Calculated properties

a short-circuited Ru(0001)/Hf0.5Zr0.5O2(111)/Ru(0001) capacitor with a polar Pca2_1 film (6 cation planes thick, ordered alloy, hcp Ru strained to fit the film, abrupt single-domain model, polarization counted from cubic fluorite, polarized from bottom to top, with one O vacancy just under cation plane 2 from the bottom (by its place in the cubic fluorite), on a site that is fourfold in the bulk, one per 45 Å², neutral cell) was studied in r2SCAN+rVV10 (remark: not checked against measurements), where its post-relaxation distance from the vacant lattice site to the closest Zr equals 2.29 Å, its post-relaxation distance from the vacant lattice site to the closest O equals 2.22 Å and its post-relaxation distance from the vacant lattice site to the closest Hf equals 2.23 Å.